Q: What does DFT-PBEsol give for HfIrPtNi (Pmmm, #47) (remark: without LO-TO splitting)?
A: The highest zone-center phonon frequency is 208 cm⁻¹.

Task: estimate the DFT-r2SCAN result for In4BSb5 (R3m).
Answer: lowest optical phonon at the zone centre (negative if imaginary) 26.57 cm⁻¹

Q: What does DFT (LDA) give for Sc2Si3 (Imm2, #44) (in the Y2Si3 lattice)?
A: The density of states within about 0.2 eV of the Fermi level is 0.430 states/eV per atom.

Task: estimate the HSE06+D3(BJ) result for SnPt3S8 (P-3m1).
Answer: theoretical smallest direct gap 1.709 eV and hole mass (harmonic mean over directions) 1.168 m_e

Q: What does r²SCAN+SOC give for B4NAs2Bi (I-4, #82)?
A: The formation energy is 0.35 eV per atom.

Q: What does DFT-r2SCAN give for Sr6SnO8 (Fm-3m, #225)?
A: The volume is 17.3 Å³ per atom.

Task: estimate the mTASK result for ordered BaSe0.25Te0.75 (Pmmm, #47) (external pressure of 1.5 GPa).
Answer: theoretical band gap 3.34 eV

Task: estimate the DFT-PBEsol result for Mg4PdGa (I422, #97).
Answer: formation energy -0.36 eV per atom

Task: estimate the DFT (LDA) result for SrSnTe2 (R-3m, #166).
Answer: hole mass (harmonic mean over directions) 0.239 m_e

Task: estimate the TM result for Ti2TaW3 (Cmmm, #65).
Answer: volume 16.1 Å³ per atom

Q: What does DFT-r2SCAN give for ZnSiN2 (zinc silicon nitride) (R3m, #160) (external pressure of 5 GPa)?
A: The lattice constant a is 3.030 Å, the lattice constant c is 15.43 Å, the density is 4.934 g/cm³, the mean distance to the nearest neighbour is 1.764 Å, the shortest distance from N to its first shell of neighbours is 1.636 Å and the longest distance from N to its first shell of neighbours is 2.074 Å.

Task: estimate the DFT-PBEsol result for ordered Cs0.5Rb1.5KAs (P3m1, #156) (external pressure of 2 GPa) (remark: without LO-TO splitting).
Answer: highest zone-center phonon frequency 153 cm⁻¹

Task: estimate the DFT-HSE06 result for Ra4BiP3H4 (R3m, #160).
Answer: theoretical band gap 1.27 eV

Q: What does DFT-HSE06 give for Na2O (disodium oxide) (P-3m1, #164)?
A: The theoretical band gap is 1.85 eV.

Task: estimate the PET-OMat-S (machine-learned potential) result for HfTa3Nb2Au2 (I4mm, #107).
Answer: bulk modulus 162 GPa

Q: What does v2-sregTM give for Ca2Ni3Au (R-3m)?
A: The density of states within about 0.2 eV of the Fermi level is 0.826 states/eV per atom.